HSE06-D3//r²SCAN+rVV10 gives aminated m-HfO2(001) (3.8 bridging NH2, 3.8 bridging OH per nm²) with adsorbed HCOOH (coverage 0.95 per nm², reacted: split into CHO2 (on Hf) and H (on N), 1 O-H bond opened) (remark: not checked against measurements; the surface is metastable, as it has a lower form; other products may be lower) a reactive adsorption energy E_ads vs. gas-phase adsorbate (more negative = stronger binding) of -1.64 eV. HSE06-D3//r²SCAN+rVV10 predicts that SiHMe3 adsorbed on Ge(100)-(2×1), with one OH and one H on each dimer, and every OH on the same side of the row (coverage 0.78 per nm², reacted: split into SiC3H10O (with OH from the surface, unbound) and H (on Ge), 1 Si-H bond opened) (remark: not checked against measurements; other products may be lower) has a reactive adsorption energy E_ads vs. gas-phase adsorbate (more negative = stronger binding) of -1.50 eV. rev-vdW-DF2 gives RuO4 on the unpassivated, Ti-terminated (111) surface of TiN (coverage 1.08 per nm², reacted: split into Ru (on Ti) and 4 × O (on Ti), 4 Ru-O bonds opened) (remark: the same calculation in r2SCAN+rVV10 missed its lab check; other products may be lower) a reactive adsorption energy E_ads vs. gas-phase adsorbate (more negative = stronger binding) of -18.76 eV. HSE06-D3//r²SCAN+rVV10 gives acetylacetone (enol) adsorbed on hydroxylated monoclinic ZrO2(001), with 7.5 bridging OH per nm² (coverage 0.93 per nm², reacted: split into C5H7O2 (on Zr) and H (on O), 1 O-H bond opened) (remark: not checked against measurements; other products may be lower) a reactive adsorption energy E_ads vs. gas-phase adsorbate (more negative = stronger binding) of -1.35 eV. rev-vdW-DF2 predicts that adsorbed SiHCl3 on bare Cu(100) (coverage 0.99 per nm², reacted: split into SiHCl2 (on Cu) and Cl (on Cu), 1 Si-Cl bond opened) (remark: the same calculation in r2SCAN+rVV10 missed its lab check; other products may be lower) has a reactive adsorption energy E_ads vs. gas-phase adsorbate (more negative = stronger binding) of -1.31 eV. rev-vdW-DF2//r²SCAN+rVV10 predicts that ZnEt2 adsorbed on AlN(0001), with three F for every four top Al atoms (coverage 1.00 per nm², reacted: split into ZnC2H5 (on F) and C2H5 (on Al), 1 Zn-C bond opened) (remark: not checked against measurements; the slab has an unscreened polarization field; other products may be lower) has a reactive adsorption energy E_ads vs. gas-phase adsorbate (more negative = stronger binding) of -2.58 eV. ωB97M-V//r²SCAN+rVV10 gives CF2 adsorbed on GaN(10-10), with one F on each top Ga and one H on each top N (coverage 1.01 per nm², reacted: CF3 (with F from the surface, on Ga)) (remark: not checked against measurements; other products may be lower) a reactive adsorption energy E_ads vs. gas-phase adsorbate (more negative = stronger binding) of -1.28 eV. RPBE-D3//r²SCAN+rVV10 gives GaEt3 adsorbed on bare rutile TiO2(110) (coverage 0.87 per nm², reacted: split into GaC4H10 (on O) and C2H5 (on O), 1 Ga-C bond opened) (remark: not checked against measurements; electrons probably enter the slab's conduction band, so it's sensitive to the cell and method; depends on the slab's thickness; other products may be lower) a reactive adsorption energy E_ads vs. gas-phase adsorbate (more negative = stronger binding) of -1.79 eV. rev-vdW-DF2 gives adsorbed SF6 on bare Ni(111) (coverage 1.20 per nm², reacted: split into SF3 (on Ni) and 3 × F (on Ni), 3 S-F bonds opened) (remark: the same calculation in r2SCAN+rVV10 missed its lab check; other products may be lower) a reactive adsorption energy E_ads vs. gas-phase adsorbate (more negative = stronger binding) of -2.65 eV. rev-vdW-DF2//r²SCAN+rVV10 gives SiH3(NMe2) adsorbed on zinc-blende ZnS(110), with one H2S for each top Zn, a third of them split into SH and H (coverage 0.82 per nm², reacted: SiC2H10N (with H from the surface, unbound)) (remark: not checked against measurements; the surface is metastable, as it has a lower form; other products may be lower) a reactive adsorption energy E_ads vs. gas-phase adsorbate (more negative = stronger binding) of -0.76 eV. RPBE-D3//r²SCAN+rVV10 predicts that ZrCl4 adsorbate on Si(111) with a complete Si–OH termination layer (coverage 0.87 per nm², reacted: split into ZrCl3 (on O) and Cl (unbound), 1 Zr-Cl bond opened) (remark: not checked against measurements; an idealized termination; other products may be lower) has a reactive adsorption energy E_ads vs. gas-phase adsorbate (more negative = stronger binding) of -1.08 eV. r²SCAN+rVV10 predicts that the SiH2I2 + clean bixbyite In2O3(111) system (coverage 0.56 per nm², reacted: split into SiH2I (on O) and I (on In), 1 I-Si bond opened) (remark: not checked against measurements; other products may be lower) has a reactive adsorption energy E_ads vs. gas-phase adsorbate (more negative = stronger binding) of -3.82 eV.